First-principles data

Li$_{6}$Cl$_{4}$IBr (Cmmm, orthorhombic)
functional: DFT (LDA)
directional harmonic mean hole mass ⟨1/m$_{h}$*⟩⁻¹: 0.777 m0
G$_{VRH}$: 23.60 GPa
Hill-averaged Young's modulus: 57.66 GPa
highest Γ-point phonon frequency of the simulation cell: 422.2 cm^-1
Hill-averaged Poisson ratio: 0.221
polycrystalline longitudinal sound velocity: 4.687 km/s

SnKCsCl$_{6}$ (F$\bar{4}$3m, cubic)
functional: DFT (PBE)
formation energy: -1.54 eV atom⁻¹

NbFeBa$_{2}$O$_{6}$ (P4/mmm, tetragonal)
functional: DFT (PBEsol)
remark: not the ground state
unit-cell parameter a: 3.998 angstrom
c-axis length: 8.240 angstrom

Al4P2AsSb (Pm), Si substituting for P (site 2 of 2), 12.5% Si
functional: hybrid DFT (HSE06)
theoretical width of the largest electronic gap close to E$_{F}$: 0.813 eV
theoretical energy gap between occupied and unoccupied states: 0.000 eV
total magnetization of the cell: 1 Bohr magnetons
max. atomic spin moment m$_{s}$: 0.153 Bohr magnetons